First-principles data

Compound & System & Method & Remark & Result \\
\hline
pristine Mo(110) & band of the antisymmetric C-H stretch of CH3 bonded to three Mo (one mode per cell) at the reacting site before the step Me* → CH2* + H* (earlier: Me is adsorbed alone), 1.1 nm² surface cell & r²SCAN+rVV10 & not checked against measurements & per-cell infrared absorption intensity for light polarized normal to the surface 0.0 km/mol \\
amorphous InGaZnO4 with 6.9 OH/nm² & band of the C-C stretch of CH3 bonded to C (mixed with the O-C stretch of CH bonded to two C and O; the lower in wavenumber of 2 such; one mode per cell) at the reacting site before the step O-AlMe(OiPr)* + H2O → O-Al(OH)(OiPr)* + CH4 (earlier: AlMe2(OiPr) monomer binds at O-H and loses Me as CH4), 1.2 nm² surface cell & r²SCAN+rVV10 & not checked against measurements; one small patch, and a learned potential made the glass & per-cell infrared absorption intensity for light polarized normal to the surface 26 km/mol \\
Ru(0001), with a quarter layer of O in hcp hollows (2×2) & band of the antisymmetric C-H stretch of CH3 bonded to N (the highest in wavenumber of 3 such; 9 modes per cell) at the reacting site after the step Hf(NMe2)4 → Hf(NMe2)3* + NMe2*, 1.0 nm² cell & r²SCAN+rVV10 & not checked against measurements; the product may have lower forms & per-cell infrared absorption intensity for light polarized normal to the surface 13 km/mol \\
bare α-quartz SiO2(0001), closed by siloxane bridges & band of the Si-O stretch of O bonded to Hf and Si (one mode per cell) at the reacting site after the step HfCl4 → HfCl3* + Cl*, 1.4 nm² cell & PBEsol & not checked against measurements; the product may have lower forms & per-cell infrared absorption intensity for light polarized normal to the surface 200 km/mol \\
2×1-reconstructed (100) face of silicon with each row consisting of identically oriented NH2–Si–Si–H dimers & band of the antisymmetric N-H stretch of NH2 bonded to Si (4 modes per cell) at the reacting site before the step N-H* + HfCl4 → N-HfCl3* + HCl, 1.2 nm² surface cell & PBEsol & not checked against measurements & per-cell infrared absorption intensity for light polarized normal to the surface 3.1 km/mol \\
pristine Ir(111) & band of the twist of CH2 bonded to two C (mixed with the wag of CH2 bonded to C and Ir; the higher in wavenumber of 2 such; one mode per cell) at the reacting site after the step Ru(EtCp)2 → C14H17Ru* + H* (Ru(EtCp)2 dissociates at a C-H bond of an ethyl's CH3), 1.0 nm² surface cell & rev-vdW-DF2 & not checked against measurements; the product may have lower forms & per-cell infrared absorption intensity for light polarized normal to the surface 0.6 km/mol \\
hydroxylated α-Al2O3(0001), with 15.3 bridging OH per nm² & band of the O-H stretch of hydrogen-bonded OH bonded to two Al (the lower in wavenumber of 2 such; 3 modes per cell) at the reacting site before the step O-SiMe3* + ZnEt2 → O-ZnEt* + SiMe3Et (earlier: SiMe3(NMe2) binds at O-H and loses NMe2 as HNMe2), 1.4 nm² cell & r²SCAN+rVV10 & not checked against measurements & per-cell infrared absorption intensity for light polarized normal to the surface 4.6 km/mol \\
hydroxylated (010)-oriented β-Ga2O3 surface with 5.8 × 10¹⁴ terminal and 5.8 × 10¹⁴ bridging OH per cm² & band of the antisymmetric Ga-O stretch of OH bonded to two Ga (mixed with the Ga-O stretch of OH bonded to Ga; 8 modes per cell), 1.4 nm² surface cell & PBEsol & not checked against measurements; less sure, as it couples to atoms that were held & per-cell infrared absorption intensity for light polarized normal to the surface 14 km/mol \\
bare (-111) surface of monoclinic HfO2 & band of the antisymmetric Hf-O stretch of O bonded to three Hf and Mo (mixed with the Hf-F stretch of F bonded to Hf and Mo; one mode per cell) at the reacting site after the step MoF6 → MoF5* + F*, 1.3 nm² surface cell & PBEsol & not checked against measurements; other bonds also changed, which the equation doesn't show; the product may have lower forms; less sure, as it couples to atoms that were held; rough, from few k-points & infrared band strength per cell, summed over the two in-plane axes 160 km/mol \\
β-Si3N4(0001) with 6.0 NH2 and 6.0 NH per nm² & band of the free N-H stretch of hydrogen-bonded NH2 bonded to Si (the higher in wavenumber of 2 such; one mode per cell) at the reacting site after the step N-HfCl(NH2)2* + NH3 → N-Hf(NH2)3* + HCl (earlier: HfCl4 binds at N-H and loses Cl as HCl, then NH3 replaces the grafted group's Cl with NH2, releasing HCl (twice)), 1.5 nm² cell & rev-vdW-DF2 & not checked against measurements; the product may have lower forms & per-cell infrared absorption intensity for light polarized normal to the surface 0.8 km/mol \\
Ge(100)-(2×1):H with one H bonded to each Ge of every dimer & band of the symmetric C-H stretch of CH3 bonded to N (the lower in wavenumber of 2 such; 2 modes per cell) at the reacting site after the step Ge-H* + Hf(NEtMe)4 → Ge-Hf(NEtMe)3* + HNEtMe, 1.3 nm² surface cell & r²SCAN+rVV10 & not checked against measurements; the product may have lower forms & per-cell infrared absorption intensity for light polarized normal to the surface 7.8 km/mol \\
H2S/zb-ZnS(110) (one molecule per top-layer Zn, 1/3 dissociated into SH and H) & band of the Hf-Cl stretch of Cl bonded to Hf (mixed with the Zn-S stretch of SH bonded to Hf and Zn; one mode per cell) at the reacting site after the step S-H* + HfCl4 → S-HfCl3* + HCl, 1.2 nm² surface cell & PBEsol & not checked against measurements; the product may have lower forms; rough, from few k-points & infrared band strength per cell, summed over the two in-plane axes 100 km/mol \\